Calculated properties

1. Cs2LiPO4 (space group Cmc21), Mg substituting for Li, 1 in 4: r2SCAN+D3(BJ)-ATM computed largest spacing between adjacent energy levels near the Fermi level 3.673 eV, computed E$_{LUMO}$ − E$_{HOMO}$ 0.710 eV
2. Rb$_2$ZrClBr$_5$ (space group I4mm): HSE06 computed largest spacing between adjacent energy levels near the Fermi level 3.872 eV, computed E$_{LUMO}$ − E$_{HOMO}$ 3.872 eV
3. Ca$_2$Mg$_3$La (space group P4/mmm): HSE12s N(E) within ~0.2 eV of E$_F$ 0.835 states/eV per atom
4. CaLa$_2$Pd(001) slab (space group Pnma), thickness t = 9.6 Å: r2SCAN+rVV10+SOC WF 3.11 eV
5. ScRuNiZn (space group F-43m), Hf substituting for Sc, 1 in 8: HSE06 ΔE$_{sub}$ -0.54 eV
6. NbRuNiAl(110) slab (space group F$\bar{4}$3m), thickness t = 4.3 Å: BLYP WF 3.59 eV
7. W2C (space group Pbcn), P substituting for C, 1 in 8: HISS N(E) within ~0.4 eV of E$_F$ 0.380 states/eV per atom
8. Ba$_3$RaTe$_4$ (space group Pm$\bar{3}$m): PBEsol m$_e$* 0.36 m0
9. InGeTe3 (space group R-3), sheet, 2 layers: LDA E$_{vac}$ − E$_{VBM}$ 5.44 eV
10. MgHfNiZn(110) slab (space group F$\bar{4}$3m), thickness t = 11.1 Å: HISS+SOC WF 4.02 eV
11. CdZn$_2$O$_3$(110) slab (space group I4/mmm), thickness t = 4.5 Å: r2SCAN computed direct gap E$_g$,dir 1.796 eV
12. EuHBr(100) slab (space group P4/nmm), thickness t = 8.1 Å: HISS magnetic moment per atom 2.33 Bohr magnetons per atom
13. CoCu4Al5 (space group C2/m), (100) surface, 20.0 Å film: SG4 (remark: doubtful: it includes the strain energy of another functional's geometry) surface energy 1.91 J m⁻²
14. Y$_3$Fe$_4$Si$_4$ (space group I$\bar{4}$2m), yttrium-site titanium, 1 in every 9 substituted: PBEsol N(E) within ~0.4 eV of E$_F$ 0.843 states/eV per atom
15. Zr2MoSi6 (space group C222), (001) surface, 20.0 Å film: LDA WF 3.76 eV
16. Sr$_3$TiAl$_2$O$_9$ (space group P$\bar{3}$m1), neutral aluminum vacancy, 45-atom supercell, elemental reference states: r2SCAN E$_{form}$ 14.25 eV
17. Sr$_3$Au$_2$Ga$_4$ (space group C2/m): PBEsol bulk modulus K 42 GPa
18. InAl$_3$BP$_5$ (space group Cm): PBEsol unit cell dimension a 6.565 Å, lattice constant b 3.803 Å, unit cell dimension c 15.88 Å, crystallographic density D$_x$ 3.057 g/cc, mean nearest-neighbour distance 2.268 Å, average distance from Al to its 4 nearest neighbors 2.347 Å
19. Hf3Fe2Ni (space group P4/mmm), Pd substituting for Ni, 1 in 4: r2SCAN+rVV10 N(E) within ~0.4 eV of E$_F$ 0.685 states/eV per atom
20. CsRbSn$_2$O$_3$ (space group R$\bar{3}$m), oxygen-site nitrogen, 1 in every 12 substituted: r2SCAN total magnetization of the cell 0.926 Bohr magnetons, max. atomic spin moment m$_s$ 0.399 Bohr magnetons
21. NpAl$_3$ (space group Pm$\bar{3}$m), neutral interstitial boron atom, supercell of 32 atoms, under aluminum-rich conditions: PBEsol (remark: not the ground state) E$_{form}$ 0.65 eV
22. Ba$_2$CuO$_4$ (space group I4/mmm): mBEEF (remark: doubtful: it includes the strain energy of another functional's geometry) E$_f$ -1.95 eV per atom
23. MgCdSSe (space group P3m1): M11 computed largest spacing between adjacent energy levels near the Fermi level 7.325 eV, computed E$_{LUMO}$ − E$_{HOMO}$ 7.325 eV
24. beta-PbO (space group Pbcm), Si substituting for Pb, 1 in 16: rVV10 ΔE$_{sub}$ -1.11 eV